DFT results

tetragonal SnSiO4 (No. 109) was studied in PET-OMAD-S (machine-learned potential), where its volume per atom equals 10.0 Å³ per atom.
Within PBE, tetragonal SrWSe4 (No. 88) is found to have an average electron effective mass of 0.76 m_0.